Q: What does LDA give for orthorhombic Ga1 Li1 Sr1 Zn2 in Imm2, #44?
A: The formation energy is -0.19 eV atom⁻¹.

Task: estimate the PBEsol result for tetragonal Pt1 W1 Zr6 in I4/mmm, #139 (-2.4% strain along [110], no Poisson relaxation).
Answer: electronic density of states near the Fermi level (within about 0.2 eV) 1.042 states/eV per atom, strain energy 7.662 meV/atom and axial stress under uniaxial loading (tensile positive) -5.322 GPa

Task: estimate the MACE-MPA-0 (machine-learned potential) result for Rb2SeCl4I2 in I4/m.
Answer: elastic constant C44 2.48 GPa and ν (Hill average) 0.330

Task: estimate the r2SCAN result for orthorhombic B2 Ni1 Y1 in Amm2, #38.
Answer: formation energy -0.40 eV atom⁻¹

Task: estimate the HSE06 result for tetragonal Ca2 Se1 Te1 in P4/mmm, #123.
Answer: computed band-gap energy 2.57 eV

Task: estimate the MN15-L result for tetragonal Al4 As5 Ga1 in I-4, #82.
Answer: computed band-gap energy 1.79 eV

Task: estimate the PBEsol result for trigonal Al1 Mo4 Nb1 in P-3m1, #164.
Answer: elastic constant C33 369.6 GPa, elastic constant C44 73.48 GPa, ν (Hill average) 0.345, longitudinal wave velocity of the polycrystalline aggregate 6.051 km/s, polycrystalline shear wave velocity 2.945 km/s and Debye temperature from elastic wave velocities 394.6 K

Q: What does PET-OMat-S (machine-learned potential) give for tetragonal Cu1 Ga2 Ni1 in I-4m2, #119?
A: The atomic volume is 13.1 A^3/atom.

Task: estimate the PBEsol result for rhombohedral Ag1 Au3 Zn4 in R-3m, #166 (at 20 GPa).
Answer: lowest optical phonon frequency at Γ (imaginary shown as negative) 64.25 cm^-1

Q: What does r2SCAN give for orthorhombic Cd3 Te4 Zn1 in Pmm2, #25?
A: The computed band-gap energy is 1.24 eV.

Q: What does LDA give for monoclinic Al1 In3 P3 Sb1 in Pm, #6?
A: The atomic volume is 25.5 A^3/atom.

Q: What does PBEsol give for hexagonal Ge2 Mo3 Si1 Ta3 in P-62m, #189?
A: The computed band-gap energy is 0.00 eV.